formula & symmetry & theory & result \\
\hline
Li4Np3VSe8 & #166 & r2SCAN meta-GGA & formation energy from the elements -1.59 eV atom⁻¹ \\
ScMg8Pt6 & #148 & r2SCAN meta-GGA & unscreened intraband plasma energy 4.20 eV; LSPR quality factor −ε′/ε″ (λ = 633 nm) 0.34; solar absorptance at zero transmittance 36 %; daylight transmittance of a 10 nm film 31 %; hyperbolic window width 0.00 eV; mean ε2 over 800–2500 nm (interband only, no Drude term) 37 \\